A Ga atom (neighbours O at 1.81, 1.83, 1.85 and 1.92 Å; nearest metal Zn at 2.78 Å; 3.01 Å from the defect) at interstitial H (charge 0; as H on metal; nearest metals Zn at 1.7 Å, Zn at 2.0 Å, Ga at 3.0 Å, Ga at 3.1 Å and Ga at 3.1 Å) in a-GaZnO (Ga:Zn = 1:1) was studied in LAK on r2SCAN geometries (remark: a learned potential made the glass; the isotropic part lacks core polarization; this form is never the stable one in HSE06), where its isotropic hyperfine parameter for ⁶⁹Ga equals -32.2 MHz, its ⁶⁹Ga principal hyperfine coupling (smallest in magnitude) equals -30.1 MHz, its intermediate-magnitude principal component of the gallium-69 hyperfine interaction equals -32.4 MHz and its gallium-69 principal hyperfine parameter A of largest magnitude equals -34.1 MHz.
A Ga atom (neighbours O at 1.82, 1.88 and 1.94 Å; nearest metal Ga at 2.98 Å; 1.71 Å from the defect) with the most spin in its sphere at an O vacancy holding one H (charge 0; as H on metal; the missing O was bonded to 3 Ga; nearest metals Ga at 1.7 Å, Ga at 1.7 Å, Ga at 2.0 Å, Ga at 3.3 Å and Zn at 3.4 Å) in a-GaZnO (Ga:Zn = 2:1) was studied in HSE06 on r2SCAN geometries (remark: not checked against measurements; a learned potential made the glass; this method's Ga and In couplings were 30 to 70% too small in two measured radicals; the isotropic part lacks core polarization; this form is never the stable one in HSE06), where its isotropic hyperfine parameter for ⁶⁹Ga equals 3099 MHz, its ⁶⁹Ga principal hyperfine coupling (smallest in magnitude) equals 3022 MHz, its intermediate-magnitude principal component of the gallium-69 hyperfine interaction equals 3025 MHz and its gallium-69 principal hyperfine parameter A of largest magnitude equals 3250 MHz.
A Ga atom (neighbours O at 1.82, 1.84 and 1.88 Å; nearest metal In at 3.09 Å; 1.93 Å from the defect) with the most spin in its sphere at an O vacancy (charge +1; the missing O was bonded to 2 In and 2 Ga; nearest metals Ga at 1.9 Å, In at 2.1 Å, Ga at 2.5 Å, In at 2.6 Å and Ga at 3.4 Å) in amorphous InGaZnO4 of low density (5.53 g/cm³) was studied in LAK on r2SCAN geometries (remark: not checked against measurements; a learned potential made the glass; the isotropic part lacks core polarization; this form is never the stable one in HSE06), where its isotropic hyperfine parameter for ⁶⁹Ga equals 1530 MHz, its ⁶⁹Ga principal hyperfine coupling (smallest in magnitude) equals 1463 MHz, its intermediate-magnitude principal component of the gallium-69 hyperfine interaction equals 1464 MHz and its gallium-69 principal hyperfine parameter A of largest magnitude equals 1663 MHz.
A Ga atom (neighbours O at 1.80, 1.83 and 1.93 Å; nearest metal Zn at 2.78 Å; 1.67 Å from the defect) with the most spin in its sphere at an O vacancy (charge +1; the missing O was bonded to 1 In, 1 Ga and 2 Zn; nearest metals Ga at 1.7 Å, Zn at 2.1 Å, Zn at 2.2 Å, In at 2.4 Å and Zn at 3.5 Å) in a-InGaZnO (In:Ga:Zn = 4:2:3) was studied in r²SCAN (remark: not checked against measurements; a learned potential made the glass; this method's Ga and In couplings were 30 to 70% too small in two measured radicals; the isotropic part lacks core polarization; this form is never the stable one in HSE06), where its isotropic hyperfine parameter for ⁶⁹Ga equals 1732 MHz, its ⁶⁹Ga principal hyperfine coupling (smallest in magnitude) equals 1663 MHz, its intermediate-magnitude principal component of the gallium-69 hyperfine interaction equals 1667 MHz and its gallium-69 principal hyperfine parameter A of largest magnitude equals 1867 MHz.
Within LAK on r2SCAN geometries, a Ga atom (neighbours O at 1.85, 1.88, 1.92 and 2.00 Å; nearest metal Ga at 3.18 Å; 1.77 Å from the defect) at an O vacancy (charge +1; the missing O was bonded to 1 In and 2 Ga; nearest metals Ga at 1.8 Å, In at 2.0 Å, Ga at 2.5 Å, Ga at 3.4 Å and Ga at 3.5 Å) in a-InGaO (In:Ga = 1:5) (remark: not checked against measurements; a learned potential made the glass; the isotropic part lacks core polarization) is found to have an isotropic hyperfine parameter for ⁶⁹Ga of 489 MHz, a ⁶⁹Ga principal hyperfine coupling (smallest in magnitude) of 473 MHz, an intermediate-magnitude principal component of the gallium-69 hyperfine interaction of 475 MHz and a gallium-69 principal hyperfine parameter A of largest magnitude of 520 MHz.
A Ga atom (neighbours O at 1.84, 1.85, 1.87 and 1.89 Å; nearest metal Ga at 2.93 Å; 4.32 Å from the defect) at an O vacancy (charge +1; the missing O was bonded to 3 Ga; nearest metals Ga at 1.7 Å, Ga at 2.1 Å, Ga at 2.4 Å, Ga at 3.2 Å and Ga at 3.4 Å) in amorphous Ga2O3 was studied in r²SCAN (remark: not checked against measurements; a learned potential made the glass; this method's Ga and In couplings were 30 to 70% too small in two measured radicals; the isotropic part lacks core polarization; this form is never the stable one in HSE06), where its isotropic hyperfine parameter for ⁶⁹Ga equals 62.0 MHz, its ⁶⁹Ga principal hyperfine coupling (smallest in magnitude) equals 60.1 MHz, its intermediate-magnitude principal component of the gallium-69 hyperfine interaction equals 60.5 MHz and its gallium-69 principal hyperfine parameter A of largest magnitude equals 65.5 MHz.
Within r²SCAN, a Ga atom (neighbours O at 1.82, 1.86, 1.90 and 1.99 Å; nearest metal Ga at 2.93 Å; 1.94 Å from the defect) at an O vacancy (charge +1; the missing O was bonded to 3 Ga; nearest metals Ga at 1.8 Å, Ga at 1.9 Å, Ga at 2.9 Å, Zn at 3.7 Å and Ga at 3.7 Å) in a-GaZnO (Ga:Zn = 5:1) (remark: not checked against measurements; a learned potential made the glass; this method's Ga and In couplings were 30 to 70% too small in two measured radicals; the isotropic part lacks core polarization; this form is never the stable one in HSE06) is found to have an isotropic hyperfine parameter for ⁶⁹Ga of 206 MHz, a ⁶⁹Ga principal hyperfine coupling (smallest in magnitude) of 192 MHz, an intermediate-magnitude principal component of the gallium-69 hyperfine interaction of 195 MHz and a gallium-69 principal hyperfine parameter A of largest magnitude of 229 MHz.
A Ga atom (neighbours O at 1.82, 1.87 and 1.94 Å; nearest metal Zn at 2.80 Å; 2.2 Å from the defect) with the most spin in its sphere at an O vacancy (charge +1; the missing O was bonded to 1 In and 2 Ga; nearest metals In at 2.1 Å, Ga at 2.2 Å, Ga at 2.4 Å, Ga at 3.2 Å and In at 3.8 Å) in a-InGaZnO (In:Ga:Zn = 3:2:1) was studied in r²SCAN (remark: not checked against measurements; a learned potential made the glass; this method's Ga and In couplings were 30 to 70% too small in two measured radicals; the isotropic part lacks core polarization; this form is never the stable one in HSE06), where its isotropic hyperfine parameter for ⁶⁹Ga equals 3140 MHz, its ⁶⁹Ga principal hyperfine coupling (smallest in magnitude) equals 3063 MHz, its intermediate-magnitude principal component of the gallium-69 hyperfine interaction equals 3064 MHz and its gallium-69 principal hyperfine parameter A of largest magnitude equals 3295 MHz.
A Ga atom (neighbours O at 1.80, 1.82 and 1.83 Å; H at 1.74 Å; nearest metal Ga at 3.05 Å; 1.74 Å from the defect) at an O vacancy holding one H (charge 0; as H on metal; the missing O was bonded to 3 Ga; nearest metals Ga at 1.9 Å, Ga at 1.9 Å, Ga at 2.0 Å, Ga at 3.3 Å and Ga at 3.3 Å) in amorphous In-Ga-Zn oxide (In:Ga:Zn = 1:3:2) was studied in HSE06 on r2SCAN geometries (remark: not checked against measurements; a learned potential made the glass; it may ionize in a larger cell; this method's Ga and In couplings were 30 to 70% too small in two measured radicals; the isotropic part lacks core polarization; this form is never the stable one in HSE06), where its isotropic hyperfine parameter for ⁶⁹Ga equals 176 MHz, its ⁶⁹Ga principal hyperfine coupling (smallest in magnitude) equals 164 MHz, its intermediate-magnitude principal component of the gallium-69 hyperfine interaction equals 166 MHz and its gallium-69 principal hyperfine parameter A of largest magnitude equals 197 MHz.
Within r²SCAN, a Ga atom (neighbours O at 1.83, 1.86, 1.87 and 1.91 Å; nearest metal Zn at 2.84 Å; 3.62 Å from the defect) at an O vacancy (charge +1; the missing O was bonded to 1 Ga and 2 Zn; nearest metals Zn at 1.6 Å, Ga at 1.8 Å, Zn at 2.4 Å, Ga at 3.2 Å and Zn at 3.4 Å) in a-GaZnO (Ga:Zn = 1:2) (remark: not checked against measurements; a learned potential made the glass; this method's Ga and In couplings were 30 to 70% too small in two measured radicals; the isotropic part lacks core polarization; this form is never the stable one in HSE06) is found to have an isotropic hyperfine parameter for ⁶⁹Ga of -17.8 MHz, a ⁶⁹Ga principal hyperfine coupling (smallest in magnitude) of -16.7 MHz, an intermediate-magnitude principal component of the gallium-69 hyperfine interaction of -17.9 MHz and a gallium-69 principal hyperfine parameter A of largest magnitude of -18.8 MHz.
Within HSE06 on r2SCAN geometries, a Ga atom (neighbours O at 1.79, 1.83 and 1.89 Å; H at 1.65 Å; nearest metal Ga at 3.17 Å; 1.65 Å from the defect) at an O vacancy holding one H (charge 0; as H on metal; the missing O was bonded to 2 Ga and 1 Zn; nearest metals Ga at 1.7 Å, Ga at 2.0 Å, Zn at 2.2 Å, Ga at 3.3 Å and Ga at 3.3 Å) in a-InGaZnO (In:Ga:Zn = 1:4:1) (remark: not checked against measurements; a learned potential made the glass; it may ionize in a larger cell; this method's Ga and In couplings were 30 to 70% too small in two measured radicals; the isotropic part lacks core polarization; this form is never the stable one in HSE06) is found to have an isotropic hyperfine parameter for ⁶⁹Ga of 720 MHz, a ⁶⁹Ga principal hyperfine coupling (smallest in magnitude) of 683 MHz, an intermediate-magnitude principal component of the gallium-69 hyperfine interaction of 685 MHz and a gallium-69 principal hyperfine parameter A of largest magnitude of 792 MHz.
A Ga atom (neighbours O at 1.85, 1.85 and 1.86 Å; nearest metal Ga at 3.10 Å; 1.73 Å from the defect) with the most spin in its sphere at an O vacancy (charge +1; the missing O was bonded to 1 In, 1 Ga and 2 Zn; nearest metals Ga at 1.7 Å, Zn at 2.2 Å, In at 2.4 Å, Zn at 2.9 Å and Ga at 3.2 Å) in a-InGaZnO (In:Ga:Zn = 1:1:2) was studied in r²SCAN (remark: not checked against measurements; a learned potential made the glass; this method's Ga and In couplings were 30 to 70% too small in two measured radicals; the isotropic part lacks core polarization; this form is never the stable one in HSE06), where its isotropic hyperfine parameter for ⁶⁹Ga equals 1564 MHz, its ⁶⁹Ga principal hyperfine coupling (smallest in magnitude) equals 1496 MHz, its intermediate-magnitude principal component of the gallium-69 hyperfine interaction equals 1498 MHz and its gallium-69 principal hyperfine parameter A of largest magnitude equals 1698 MHz.
A Ga atom (neighbours O at 1.83, 1.84 and 1.86 Å; nearest metal Ga at 3.20 Å; 1.77 Å from the defect) with the most spin in its sphere at an O vacancy (charge +1; the missing O was bonded to 1 In and 2 Ga; nearest metals Ga at 1.8 Å, Ga at 2.1 Å, In at 2.3 Å, In at 3.1 Å and In at 3.5 Å) in a-InGaO (In:Ga = 2:1) was studied in r²SCAN (remark: not checked against measurements; a learned potential made the glass; it may ionize in a larger cell; this method's Ga and In couplings were 30 to 70% too small in two measured radicals; the isotropic part lacks core polarization; this form is never the stable one in HSE06), where its isotropic hyperfine parameter for ⁶⁹Ga equals 1500 MHz, its ⁶⁹Ga principal hyperfine coupling (smallest in magnitude) equals 1441 MHz, its intermediate-magnitude principal component of the gallium-69 hyperfine interaction equals 1445 MHz and its gallium-69 principal hyperfine parameter A of largest magnitude equals 1613 MHz.
A Ga atom (neighbours O at 1.86, 1.86 and 1.87 Å; nearest metal Zn at 2.96 Å; 1.63 Å from the defect) with the most spin in its sphere at an O vacancy (charge +1; the missing O was bonded to 2 Ga and 1 Zn; nearest metals Ga at 1.6 Å, Zn at 2.0 Å, Ga at 2.9 Å, Zn at 3.0 Å and Ga at 3.4 Å) in a-GaZnO (Ga:Zn = 1:5) was studied in r²SCAN (remark: not checked against measurements; a learned potential made the glass; this method's Ga and In couplings were 30 to 70% too small in two measured radicals; the isotropic part lacks core polarization; this form is never the stable one in HSE06), where its isotropic hyperfine parameter for ⁶⁹Ga equals 1926 MHz, its ⁶⁹Ga principal hyperfine coupling (smallest in magnitude) equals 1856 MHz, its intermediate-magnitude principal component of the gallium-69 hyperfine interaction equals 1859 MHz and its gallium-69 principal hyperfine parameter A of largest magnitude equals 2065 MHz.
Within LAK on r2SCAN geometries, a Ga atom (neighbours O at 1.81, 1.84 and 1.86 Å; nearest metal Zn at 2.88 Å; 1.84 Å from the defect) with the most spin in its sphere at an O vacancy (charge +1; the missing O was bonded to 1 Ga and 3 Zn; nearest metals Ga at 1.8 Å, Zn at 1.9 Å, Zn at 2.4 Å, Zn at 2.4 Å and Zn at 3.3 Å) in amorphous In-Ga-Zn oxide (In:Ga:Zn = 2:1:3) (remark: not checked against measurements; a learned potential made the glass; it may ionize in a larger cell; the isotropic part lacks core polarization; this form is never the stable one in HSE06) is found to have an isotropic hyperfine parameter for ⁶⁹Ga of 934 MHz, a ⁶⁹Ga principal hyperfine coupling (smallest in magnitude) of 877 MHz, an intermediate-magnitude principal component of the gallium-69 hyperfine interaction of 881 MHz and a gallium-69 principal hyperfine parameter A of largest magnitude of 1044 MHz.
Within LAK on r2SCAN geometries, a Ga atom (neighbours O at 1.83, 1.83, 1.86 and 1.89 Å; nearest metal Zn at 2.74 Å; 4.77 Å from the defect) at an O vacancy (charge +1; the missing O was bonded to 2 Ga and 1 Zn; nearest metals Ga at 1.7 Å, Zn at 2.6 Å, Zn at 3.1 Å, Ga at 3.2 Å and Zn at 3.5 Å) in a-InGaZnO (In:Ga:Zn = 1:3:6) (remark: not checked against measurements; a learned potential made the glass; the isotropic part lacks core polarization; this form is never the stable one in HSE06) is found to have an isotropic hyperfine parameter for ⁶⁹Ga of 84.4 MHz, a ⁶⁹Ga principal hyperfine coupling (smallest in magnitude) of 81.1 MHz, an intermediate-magnitude principal component of the gallium-69 hyperfine interaction of 81.6 MHz and a gallium-69 principal hyperfine parameter A of largest magnitude of 90.4 MHz.
Within r²SCAN, a Ga atom (neighbours O at 1.82, 1.84 and 1.84 Å; nearest metal Ga at 2.90 Å; 1.74 Å from the defect) with the most spin in its sphere at an O vacancy (charge +1; the missing O was bonded to 1 In and 2 Ga; nearest metals Ga at 1.7 Å, In at 2.1 Å, Ga at 2.1 Å, Ga at 3.2 Å and In at 3.2 Å) in amorphous In-Ga oxide (In:Ga = 3:1) (remark: not checked against measurements; a learned potential made the glass; this method's Ga and In couplings were 30 to 70% too small in two measured radicals; the isotropic part lacks core polarization; this form is never the stable one in HSE06) is found to have an isotropic hyperfine parameter for ⁶⁹Ga of 1432 MHz, a ⁶⁹Ga principal hyperfine coupling (smallest in magnitude) of 1365 MHz, an intermediate-magnitude principal component of the gallium-69 hyperfine interaction of 1366 MHz and a gallium-69 principal hyperfine parameter A of largest magnitude of 1563 MHz.
Within HSE06 on r2SCAN geometries, a Ga atom (neighbours O at 1.83, 1.87, 1.87 and 1.92 Å; nearest metal In at 2.94 Å; 2.84 Å from the defect) at an O vacancy holding two H (charge +1; as two H on metals; the missing O was bonded to 1 In, 1 Ga and 1 Zn; nearest metals Zn at 1.7 Å, Ga at 2.0 Å, In at 2.3 Å, Ga at 2.8 Å and Zn at 3.6 Å) in a-InGaZnO (In:Ga:Zn = 2:1:1) (remark: a learned potential made the glass; the structure isn't a minimum in HSE06; this method's Ga and In couplings were 30 to 70% too small in two measured radicals; the isotropic part lacks core polarization; this form is never the stable one in HSE06) is found to have an isotropic hyperfine parameter for ⁶⁹Ga of -25.9 MHz, a ⁶⁹Ga principal hyperfine coupling (smallest in magnitude) of -25.4 MHz, an intermediate-magnitude principal component of the gallium-69 hyperfine interaction of -26.0 MHz and a gallium-69 principal hyperfine parameter A of largest magnitude of -26.3 MHz.
A Ga atom (neighbours O at 1.89, 1.95, 1.98, 2.03 and 2.05 Å; nearest metal Ga at 3.02 Å; 1.79 Å from the defect) at an O vacancy (charge +1; the missing O was bonded to 1 In and 3 Ga; nearest metals Ga at 1.8 Å, Ga at 1.8 Å, Ga at 2.3 Å, In at 2.8 Å and Ga at 3.1 Å) in a-InGaO (In:Ga = 1:2) was studied in HSE06 on r2SCAN geometries (remark: not checked against measurements; a learned potential made the glass; this method's Ga and In couplings were 30 to 70% too small in two measured radicals; the isotropic part lacks core polarization; this form is never the stable one in HSE06), where its isotropic hyperfine parameter for ⁶⁹Ga equals 344 MHz, its ⁶⁹Ga principal hyperfine coupling (smallest in magnitude) equals 325 MHz, its intermediate-magnitude principal component of the gallium-69 hyperfine interaction equals 325 MHz and its gallium-69 principal hyperfine parameter A of largest magnitude equals 381 MHz.